First-principles data

r2SCAN+D3(BJ) predicts that Zr2TaSeS4Te (Cm) has a mean distance from Se to its 3 nearest neighbours of 2.645 Å and a mean distance from S to its 3 nearest neighbours of 2.529 Å.
DD-r2SCANH gives a neutral sodium vacancy defect in RbNaMg2Bi2 (P4mm) (24-atom supercell) (remark: doubtful) a net spin moment of the cell of 1 μB.
PBEsol+SOC predicts that titanium-site magnesium in LiNbO3-type ZnTiO3 (R3c) (25% Mg substitution) has a net spin moment of the cell of 1.997 μB, a largest spin moment on one atom of 0.330 μB and a largest orbital moment on one atom, in size of 0.009 μB.
r2SCAN+rVV10 gives TaGaOBr2Cl2 (P1) (remark: doubtful: it includes the strain energy of another functional's geometry) an energy of mixing from TaGaOCl4 and TaGaOBr4 in the C2 structure of 3.895 meV/atom.
DFT (PBEsol) gives a PbBrI(100) slab (Pnma) (d_slab = 8.7 Å) an electron affinity of 3.18 eV.
DFT-LDA predicts that a V4W5(100) slab (I4/mmm) (d_slab = 9.2 Å) has a magnetic moment of 0.33 μB per atom.
r2SCAN+D3(BJ) gives VSn2TaTe8 (P2/m) a formation energy of -0.27 eV per atom.
HSE06 hybrid DFT gives a V2Al3(001) slab (P4_132) (d_slab = 10.0 Å) (remark: doubtful: it includes the strain energy of another functional's geometry) a surface energy of 1.78 J/m².
DFT (PBEsol) predicts that Li12Ta3BiO16 (R3m) has a volume of 9.5 Å³ per atom.
r2SCAN+SOC gives neutral magnesium on the rhodium site (site 4 of 4) in Mg3LaRh8 (Cm) (relative to the pure elements, supercell of 36 atoms) (remark: doubtful: it includes the strain energy of another functional's geometry) a formation energy of -0.24 eV.
DFT (PBEsol) predicts that zirconium-site chromium (8-fold site) in Mn5Si3-type Zr5Si3 (5% Cr substitution) has a density of states within about 0.4 eV of the Fermi level of 0.566 states/eV per atom.
r2SCAN+rVV10 predicts that iridium-site nickel in La2Ir3Ga (R-3m) (substitution level 1/12) has a density of states within about 0.4 eV of the Fermi level of 0.521 states/eV per atom.
PET-MAD-S 1.6 (machine-learned potential) predicts that Au3Cu2 (C2/m) has a lowest optical phonon at the zone centre (negative if imaginary) of 68.70 cm⁻¹.
DFT (PBEsol) gives a Ni4InSn6(001) slab (I-42m) (d_slab = 4.7 Å) a work function of 4.33 eV.
DFT (PBEsol) gives a neutral Ta-on-Ag antisite (next to 6 Ag, 2 Al and 4 Ti) in Ti2TaAg3Al6 (I4mm) (48-atom cell) a density of states within about 0.4 eV of the Fermi level of 0.669 states/eV per atom.
r2SCAN meta-GGA predicts that CoRuPt2Ni6Al6 (Imm2) has a density of 9.035 g/cm³, a mean distance to the nearest neighbour of 2.458 Å, a lattice constant a of 5.694 Å, a lattice constant b of 8.189 Å, a lattice constant c of 8.390 Å and a mean distance from Co to its 14 nearest neighbours of 2.707 Å.